First-principles data

Within PBE, the Fe3Co(0 1 0) surface (Cmmm) (film thickness 6.0 Å) is found to have a mean distance to the nearest neighbour of 2.440 Å, a distance between the film's outermost nuclei of 4.073 Å and a shortest distance between two atoms of 2.393 Å.

orthorhombic Ag2Se was studied in HSE03 (remark: doubtful: the step to a band edge, which was taken from another method's bands, may not hold here), where its computed band gap equals 0.00 eV. Experiment gives it a band gap of 0.08 eV (293 K).

Within HSEsol, the InTe(1 1 0) surface (C2/m) (film thickness 8.3 Å) is found to have an ionization energy of 5.60 eV.

A neutral vacant gallium site in InGaO3 (R3c) (40-atom supercell, elemental reference states) was studied in SevenNet-l3i5 (machine-learned potential), where its defect formation energy equals 8.32 eV.

A neutral vacant oxygen site (site 3 of 4) in Mg4GeSiO8 (P3m1) (28-atom supercell, elemental reference states) was studied in r²SCAN (remark: doubtful), where its defect formation energy equals 6.62 eV.

A neutral Si vacancy in Ge2SiN4 (Cc) (28-atom cell, from the pure elements) was studied in PBEsol, where its defect formation energy equals 10.40 eV.

the ordered ZnSe0.6Te0.4(1 0 0) surface (Imm2) (film thickness 6.2 Å) was studied in PBEsol, where its mean distance to the nearest neighbour equals 2.439 Å, its distance between the film's outermost nuclei equals 4.682 Å and its shortest distance between two atoms equals 2.385 Å.

Within PBE, Co substituting for Ni (next to 1 Ag, 3 Cu, 6 Ni and 4 Sn) in Ni4AgCuSn2 (R-3m) (under +1.6% of biaxial strain in the (0001) plane ({111} on the underlying cubic axes), 6.25% Co) is found to have a density of states within about 0.4 eV of the Fermi level of 0.628 states/eV per atom, a spin polarisation near the Fermi level of -4.73 %, a net spin moment of the cell of 0.692 μB and a largest spin moment on one atom of 0.641 μB.